DFT results

Formula  System  Method  Remark  Result
H-decorated V_Ga near the SiO$_2$/polar-face GaN interface  3.3 Å inside GaN from interface 1, SiO$_2$/GaN on the (0001) Ga face  HISS  one site in one model; the same calculation in HSE06 missed its lab check  ε(0/-1) − E$_{VBM}$, GaN 1.55 eV; ε(-1/-2) − E$_{VBM}$, GaN 1.92 eV
complex of one nitrogen vacancy and 2 hydrogen atoms near the interface of Al$_2$O$_3$ on GaN(0001)  4.1 Å inside GaN from interface 1, Al$_2$O$_3$/GaN on the (0001) Ga face  TASK  one site in one model; the same calculation in HSE06 missed its lab check  ε(+3/+1) − E$_{VBM}$, GaN 0.34 eV; ε(+1/-1) − E$_{VBM}$, GaN 2.78 eV